DFT results

Calculations on Ge2SnZr (P63/mmc, No. 194) with r2SCAN yield a density of 6.19 g/cm³, an energy above competing phases of 301 meV/atom, a cohesive energy of 4.35 eV/atom and a states at Fermi level of 0.13 per eV per atom.
With r2SCAN, we obtain for O8Ta2Ti (F222, No. 22) a density of 6.74 g/cm³, an energy above competing phases of 169 meV/atom and a cohesive energy of 6.65 eV/atom.
With r²SCAN+U, we obtain for NaCrTiO4 (Pnma) a density of 4.32 g/cm³ and an energy above competing phases of -4 meV/atom.
Calculations on C3Nb3Y (P1, No. 1) with PBEsol yield a calculated band gap of 0.00 eV.